DFT results

When the reaction As-As + H2 → As-H + H-As of one molecule with one As-As bond in As2Se3 glass (at one 2.51 Å bond picked for a low transition state and as typical, with the attacked As bonded to 1 Se and 2 As, and the leaving As to 2 Se and 1 As at angles of 89° and 107° to the bond) is calculated with transition-state theory on r2SCAN+rVV10 (remark: not checked against measurements; a learned potential made the glass; other bonds change too; no tunnelling or back reaction), the log₁₀(k_0/s⁻¹) at 900 °C, with the zero-point term absorbed into the prefactor k_0 is 11.7.